First-principles data

According to Boltzmann transport at a constant relaxation time (r2SCAN's bands fitted to HSE06's, with spin-orbit coupling), rhombohedral La2MgNiO6 (space group R-3) (temperature: 600, bands: hse06, doping: 19) has an n-type Seebeck coefficient S (10¹⁹ cm⁻³, 600 K, CRTA) of -498 μV/K, an electron conductivity effective mass at 600 K and a carrier concentration of 10¹⁹ cm⁻³ of 1.33 m_e, a Fermi surface complexity factor at an electron concentration of 10¹⁹ cm⁻³ and 600 K of 2.4, a peak thermoelectric power factor (PF) for electrons at 600 K with a constant relaxation time of 10 fs of 30.5 μW/(cm K²), an n-type PF_max (best axis, 600 K, τ = 10 fs) of 33.6 μW/(cm K²) and a ratio of the maximum n-type power factor along the best axis to the worst-axis power factor at the same carrier concentration and 600 K of 1.2.